DFT results

[r2SCAN+U] Rb2V3O8 (space group #100), at 300 K: median speed (heat carriers along the best direction) = 1.6 km/s, median lifetime (heat carriers along the best direction) = 0.59 ps
[r2SCAN meta-GGA] AgMg2InS4 (space group Cm), at 300 K: median speed (heat carriers along the best direction) = 1.8 km/s, median lifetime (heat carriers along the best direction) = 3.0 ps
[r2SCAN+rVV10] KMgAs (space group #129), at 300 K: median speed (heat carriers along the worst direction) = 1.2 km/s, median lifetime (heat carriers along the worst direction) = 8.2 ps
[r2SCAN+rVV10] BaAu2SiTe4 (space group #23), at 300 K: median speed (heat carriers along the worst direction) = 0.71 km/s, median lifetime (heat carriers along the worst direction) = 6.1 ps
[r2SCAN+rVV10] WMo3Se8 (space group #187), at 600 K: median speed (heat carriers along the best direction) = 2.4 km/s, median lifetime (heat carriers along the best direction) = 17 ps
[r2SCAN meta-GGA] ZnAs2O4 (space group #135), at 600 K: median speed (heat carriers along the worst direction) = 1.8 km/s, median lifetime (heat carriers along the worst direction) = 3.4 ps
[r2SCAN+rVV10] Bi2In4S9 (space group #11), at 300 K: median speed (heat carriers along the best direction) = 1.1 km/s, median lifetime (heat carriers along the best direction) = 3.3 ps
[r2SCAN+rVV10] RbAgThSe3 (space group #63), at 300 K: median speed (heat carriers along the worst direction) = 1.0 km/s, median lifetime (heat carriers along the worst direction) = 22 ps
[r2SCAN meta-GGA] Li3TaO4 (space group C2/m), at 300 K: median speed (heat carriers along the best direction) = 4.7 km/s, median lifetime (heat carriers along the best direction) = 2.5 ps
[r2SCAN+rVV10] PdSiSeS2 (space group #12), at 300 K: median speed (heat carriers along the best direction) = 2.7 km/s, median lifetime (heat carriers along the best direction) = 18 ps
[r2SCAN+U] BaMn2O4 (space group #11), at 600 K: median speed (heat carriers along the best direction) = 3.1 km/s, median lifetime (heat carriers along the best direction) = 0.79 ps
[r2SCAN+rVV10] WMo3Te4S4 (space group P-6m2), at 300 K: median speed (heat carriers along the best direction) = 2.3 km/s, median lifetime (heat carriers along the best direction) = 45 ps
[r2SCAN meta-GGA] EuBi2O4I (space group #123), at 600 K: median speed (heat carriers along the best direction) = 1.7 km/s, median lifetime (heat carriers along the best direction) = 4.2 ps
[r2SCAN+rVV10] GeO (space group #31), at 600 K: median speed (heat carriers along the best direction) = 2.6 km/s, median lifetime (heat carriers along the best direction) = 3.9 ps
[r2SCAN+rVV10] WO2F2 (space group #63), at 600 K: median speed (heat carriers along the worst direction) = 1.3 km/s, median lifetime (heat carriers along the worst direction) = 2.1 ps
[r2SCAN meta-GGA] Ca2BN2F (space group #62), at 600 K: median speed (heat carriers along the worst direction) = 2.1 km/s, median lifetime (heat carriers along the worst direction) = 2.1 ps
[r2SCAN+rVV10] Ba3In2As4 (space group #12), at 300 K: median speed (heat carriers along the worst direction) = 0.98 km/s, median lifetime (heat carriers along the worst direction) = 12 ps
[r2SCAN meta-GGA] PdSO4 (space group C2/c), at 300 K: median speed (heat carriers along the best direction) = 2.3 km/s, median lifetime (heat carriers along the best direction) = 17 ps
[r2SCAN meta-GGA] PbB2O3F2 (space group #157), at 300 K: median speed (heat carriers along the worst direction) = 2.2 km/s, median lifetime (heat carriers along the worst direction) = 50 ps
[r2SCAN+rVV10] Ba2YInSe5 (space group Cmc21), at 300 K: median speed (heat carriers along the worst direction) = 1.2 km/s, median lifetime (heat carriers along the worst direction) = 19 ps
[r2SCAN meta-GGA] Tl2Ni3Se4 (space group Fmmm), at 300 K: median speed (heat carriers along the worst direction) = 0.50 km/s, median lifetime (heat carriers along the worst direction) = 2.6 ps
[r2SCAN meta-GGA] SmBi2O4Cl (space group #123), at 600 K: median speed (heat carriers along the best direction) = 2.0 km/s, median lifetime (heat carriers along the best direction) = 5.5 ps
[r2SCAN+rVV10] beta-HfNCl, at 600 K: median speed (heat carriers along the worst direction) = 1.5 km/s, median lifetime (heat carriers along the worst direction) = 75 ps
[r2SCAN+rVV10] InSb2S4Cl (space group #12), at 300 K: median speed (heat carriers along the best direction) = 1.6 km/s, median lifetime (heat carriers along the best direction) = 4.7 ps